Ag₃SiF₇ (space group Cm, monoclinic) | DFT-PBEsol | shortest distance from F to its first shell of neighbours 1.685 Å | longest distance from F to its first shell of neighbours 2.212 Å
C₂F₆S (space group P2₁/m, monoclinic) | r²SCAN+D3(BJ) | shortest distance from F to its first shell of neighbours 1.349 Å | longest distance from F to its first shell of neighbours 1.571 Å